Computed values

| crystal | space group | system | theory | result |
|---|---|---|---|---|
| Ga₄PbGe₃Sb₄O₂₄ | Pmm2, No. 25 | - | r2SCAN | magnetization M 0.00 μ_B/atom |
| AuAg₂Ge₂Si₃P₆ | Cm, No. 8 | - | r2SCAN | incompressibility 85 GPa |
| Fe₁₅V₄Ti₄Si₉ | R3m, No. 160 | - | r2SCAN | shear elastic modulus 163 GPa; modulus of elasticity 403 GPa |
| MgSiAs2 | P-42c | (110) surface | r2SCAN | specific surface energy 0.66 J/m² |